Computed values

- C14 Fe2Hf (P6_3/mmc), (11-22)-oriented surface: r2SCAN meta-GGA work function 4.0 eV
- Pt6VTa (P4/mmm), (112)-oriented surface: r2SCAN meta-GGA work function 5.1 eV
- Zr3O (P6_222), (20-23)-oriented surface: GGA-PBEsol work function 3.1 eV
- Ta4C3 (P4_122), (111)-oriented surface: r2SCAN meta-GGA work function 3.5 eV
- SnNbMn2 (Fm-3m), (110)-oriented surface: r2SCAN meta-GGA work function 4.4 eV
- VCr2MnTe6 (I4_1/amd), (001)-oriented surface: r2SCAN meta-GGA work function 5.3 eV
- Ti4ON4 (I4/m), (001) surface: r2SCAN meta-GGA work function 3.5 eV
- Nb3FeSe8 (P-3m1), (0001)-oriented surface: r2SCAN+rVV10 work function 5.3 eV
- Fe9Ni2Ir5 (P4/mmm), (221) surface: r2SCAN meta-GGA work function 4.9 eV
- PdNb3 (Pm-3n), (210)-oriented surface: r2SCAN meta-GGA work function 4.0 eV
- BeV12Nb4B9 (P4/mcc), (112)-oriented surface: r2SCAN meta-GGA work function 4.0 eV
- NiAs-type NiTe (P6_3/mmc), (10-11)-oriented surface, non-spin-polarized: r2SCAN meta-GGA work function 4.7 eV
- K7Ti8Te16 (R-3m), (0001) surface: r2SCAN+rVV10 work function 1.1 eV
- BeSc2C2 (I4/mmm), (110)-oriented surface: r2SCAN+rVV10 work function 4.0 eV
- BiZnMg (P-3m1), (01-11)-oriented surface: r2SCAN+rVV10 work function 3.3 eV
- ScMo2Re2C4 (P-3m1), (01-12) surface: r2SCAN meta-GGA work function 4.2 eV
- V6ZnIn (P4/mmm), (211) surface: r2SCAN meta-GGA work function 3.9 eV
- Os3W (P6_3/mmc), (10-10)-oriented surface: r2SCAN meta-GGA work function 5.0 eV
- β-Nb2C, (10-11)-oriented surface: r2SCAN meta-GGA work function 3.1 eV
- Fe2MnP3 (Pnma), (121)-oriented surface: r2SCAN meta-GGA work function 4.7 eV
- NiMn2 (Pnma), (012)-oriented surface: r2SCAN meta-GGA work function 4.3 eV
- AlFe3Nb2 (P6_3/mmc), (11-22)-oriented surface: r2SCAN meta-GGA work function 4.1 eV
- Fe4YSi2 (Pnnm), (130)-oriented surface: r2SCAN meta-GGA work function 4.1 eV
- orthorhombic TiNiSi (Pnma), (112) surface, no spin: r2SCAN meta-GGA work function 4.5 eV
- Co5AlSi2 (R-3m), (01-18) surface: r2SCAN meta-GGA work function 4.8 eV
- SnNi9Hf2 (P-3m1), (20-21)-oriented surface, non-spin-polarized: GGA-PBEsol work function 4.7 eV
- Pd2Co3V (Pmmm), (110)-oriented surface: r2SCAN meta-GGA work function 4.7 eV
- RhCo2 (Pnma), (101)-oriented surface: GGA-PBEsol work function 5.1 eV
- Pd3HgTe4 (P-3m1), (0001)-oriented surface: r2SCAN+rVV10 work function 4.8 eV
- Be3CuTi2 (P6_3/mmc), (11-22)-oriented surface: r2SCAN meta-GGA work function 4.2 eV
- AlZnAu4Sc2 (P-3m1), (10-13)-oriented surface: r2SCAN meta-GGA work function 4.1 eV
- Mn2V3C4 (P-3m1), (01-14)-oriented surface: r2SCAN meta-GGA work function 4.2 eV